## K2Ag2ZrTe4 [C2]
HSE06 results
calculated largest E_g near the Fermi energy: 1.928 eV
calculated electronic gap between occupied and empty levels: 1.928 eV

## M-type LuTaO4, Pb on the Lu site, substituted fraction x = 1/4
HSE06 results
calculated largest E_g near the Fermi energy: 3.253 eV
calculated electronic gap between occupied and empty levels: 0.000 eV